Computed values

Within r²SCAN+rVV10, iodine incorporated on the selenium sublattice (site 7 of 7) in W2Mo2SSe7 in Cm, No. 8 (1 in 14) (remark: doubtful: it includes the strain energy of another functional's geometry) is found to have a substitution energy E_sub of 1.66 eV. Within rev-vdW-DF2, bromine incorporated on the sulfur sublattice (site 3 of 3) in ordered MoS0.75Te1.25 in Pm, No. 6 (1 in 6) is found to have a substitution energy E_sub of 1.27 eV. Nitrogen incorporated on the boron sublattice in LaB6 in Pm-3m, No. 221 (1 in 24) was studied in PBE+D4 (remark: doubtful: it includes the strain energy of another functional's geometry), where its substitution energy E_sub equals 2.56 eV. Within optB88-vdW, hafnium incorporated on the zirconium sublattice in ZrMo2 in I41/amd, No. 141 (under -0.8% of biaxial strain in the (001) plane, 1 in 8) (remark: doubtful: it includes the strain energy of another functional's geometry) is found to have a substitution energy E_sub of -0.08 eV. Aluminum incorporated on the germanium sublattice in WGe2 in I4/mmm, No. 139 (1 in 18) was studied in MACE-MPA-0 (machine-learned potential), where its substitution energy E_sub equals -0.61 eV. Within r²SCAN+D3(BJ), bismuth incorporated on the silicon sublattice in Cd2GeSiO6 in R3, No. 146 (1 in 4) is found to have a substitution energy E_sub of 6.74 eV. Within DFT-LDA, N substituting for O (site 2 of 3) in MoO3-II in P21/m (1 in 24) (remark: doubtful: it includes the strain energy of another functional's geometry) is found to have a substitution energy E_sub of 4.25 eV. Antimony incorporated on the germanium sublattice (3-fold site) in SnGe2SeTe2 in P3m1, No. 156 (1 in 8) was studied in optB88-vdW (remark: doubtful), where its substitution energy E_sub equals 0.77 eV. Within PBE+D3(BJ), arsenic incorporated on the sulfur sublattice (site 3 of 4) in NbW3S8 in Pmm2, No. 25 (1 in 16) is found to have a substitution energy E_sub of 2.12 eV. Within r²SCAN, tantalum incorporated on the molybdenum sublattice (site 4 of 4) in ordered MoS1.25Te0.75 in P3m1, No. 156 (1 in 16) (remark: doubtful: it includes the strain energy of another functional's geometry) is found to have a substitution energy E_sub of 0.03 eV. W substituting for Zr (site 3 of 3) in Zr5Al2C3 in C2/m (1 in 15) was studied in r²SCAN, where its substitution energy E_sub equals 1.13 eV. Lead incorporated on the indium sublattice (site 2 of 3) in ordered In0.6Al0.4N in R3m, No. 160 (1 in 12) was studied in AM05 (remark: doubtful: it includes the strain energy of another functional's geometry), where its substitution energy E_sub equals 2.22 eV. Lead incorporated on the germanium sublattice in CaPd2Ge2 in I4/mmm, No. 139 (1 in 10) was studied in SCAN (remark: doubtful: it includes the strain energy of another functional's geometry), where its substitution energy E_sub equals 0.79 eV. Tin incorporated on the aluminum sublattice in LaAlO3 in I4/mcm, No. 140 (1 in 8) was studied in GGA-PBE, where its substitution energy E_sub equals 7.11 eV. Within PET-MAD-S 1.6 (machine-learned potential), Pb substituting for Al in WOs2Al in Fm-3m (1 in 8) is found to have a substitution energy E_sub of 4.92 eV. Si substituting for As (next to 1 Ga and 3 In) in InGaAs2 in P3m1 (1 in 18) was studied in GGA-PBEsol, where its substitution energy E_sub equals 1.35 eV.